Simulation summary

1L-InOCl/1L-SiH by HSE06 with r²SCAN's spin-orbit shift -> computed bandgap of SiH 2.91 eV, computed bandgap of InOCl 4.25 eV
film of Ti₃B₄(001) on RbLaO₂(0001) by r²SCAN+rVV10 with HSE06 band edges (remark: this method failed a lab check: a barrier's change between two metals on one substrate) -> n-SBH 4.07 eV, p-SBH 0.677 eV